Calculated properties

MgHg₃Se₃Te in P3m1 was studied in GGA-PBEsol (remark: without LO-TO splitting), where its highest-frequency Γ mode without LO–TO splitting equals 269 cm-1.
Within MACE-MPA-0 (machine-learned potential), NbCo₂ in P6₃/mmc (uniaxially strained by -0.5% along [0001]) is found to have a strain energy per atom of 0.164 meV atom⁻¹ and a tension-positive uniaxial stress of -0.834 GPa.
Within GW (G0W0 from r2SCAN), Cs2InBiI6 in Fm-3m (+3% biaxial strain in the (111) plane) is found to have a theoretical lowest direct band-gap energy E_dir of 1.446 eV.
Within PET-OMat-S (machine-learned potential), Y4Te3S4 in C2/m (remark: without LO-TO splitting) is found to have a highest-frequency Γ mode without LO–TO splitting of 307 cm-1.
Ga₄Al₃P₆As in R3m was studied in HSE06 hybrid DFT, where its theoretical energy gap equals 2.06 eV.
Sc₄AsTeSeS in Imma (Imma-type order, 50% pairs of dissimilar atoms) was studied in BEEF-vdW, where its formation energy equals -1.49 eV/atom.
Within GGA-PBEsol, In₃AlAs₂Sb₂ in Amm2 is found to have a cell volume per atom of 29.9 Å³/atom.
CuVF₆ in R3̄ was studied in r2SCAN meta-GGA, where its formation energy equals -2.62 eV/atom.